First-principles data

Q: What does r²SCAN give for RhCo6Pt (P-6m2)?
A: The transverse speed of sound in a polycrystal is 2.734 km/s and the elastic Debye temperature is 401.0 K.

Task: estimate the PBEsol result for CaTiCl6 (R-3).
Answer: transverse speed of sound in a polycrystal 2.206 km/s and elastic Debye temperature 250.7 K

Q: What does PBEsol+SOC give for Ga3Al3P4As2 (P3m1)?
A: The transverse speed of sound in a polycrystal is 3.538 km/s and the elastic Debye temperature is 423.8 K.

Q: What does PBEsol give for Na2BrI (R-3m)?
A: The transverse speed of sound in a polycrystal is 1.718 km/s and the elastic Debye temperature is 184.8 K.

Q: What does r²SCAN give for SrPdAs2O6 (R3m)?
A: The transverse speed of sound in a polycrystal is 2.357 km/s and the elastic Debye temperature is 307.6 K.

Task: estimate the PBEsol result for Cd3PCl3 (Pm).
Answer: transverse speed of sound in a polycrystal 1.378 km/s and elastic Debye temperature 147.7 K

Q: What does r²SCAN give for Sr2AuGa (Amm2)?
A: The transverse speed of sound in a polycrystal is 1.425 km/s and the elastic Debye temperature is 152.5 K.

Task: estimate the PBEsol result for MoAgCl6 (R-3).
Answer: transverse speed of sound in a polycrystal 1.723 km/s and elastic Debye temperature 202.5 K

Q: What does PET-MAD-S 1.6 (machine-learned potential) give for MgIn2SnAs4 (P1)?
A: The transverse speed of sound in a polycrystal is 2.151 km/s and the elastic Debye temperature is 235.4 K.

Q: What does PBEsol give for CsRbAgBi (Ama2)?
A: The transverse speed of sound in a polycrystal is 1.014 km/s and the elastic Debye temperature is 98.62 K.

Task: estimate the PBEsol result for NaCaClBr2 (Cmcm).
Answer: transverse speed of sound in a polycrystal 1.613 km/s and elastic Debye temperature 179.6 K

Task: estimate the MACE-MPA-0 (machine-learned potential) result for MgAl2Se4 (Ama2).
Answer: transverse speed of sound in a polycrystal 2.342 km/s and elastic Debye temperature 261.3 K